DFT (r2SCAN) predicts that GaZnMg6 in I4/mmm, tetragonal has an energy of formation of 0.0 eV per atom.

r2SCAN+SOC gives AlIn3SbAs3 in Pm, monoclinic an energy of formation of -0.4 eV per atom.

OFR2 predicts that VTa2N3 in Amm2, orthorhombic (remark: doubtful: it includes the strain energy of another functional's geometry) has an energy of formation of -1.4 eV per atom.

PET-MAD-S 1.6 (machine-learned potential) gives Au2SiS3 in Cc, monoclinic an energy of formation of -0.3 eV per atom.